DFT results

r²SCAN gives TlTiSbO₆ (space group P312) a nearest neighbours (Ti–O) of 1.96 Å, a nearest neighbours (Sb–O) of 1.98 Å and a nearest neighbours (Tl–O) of 2.29 Å.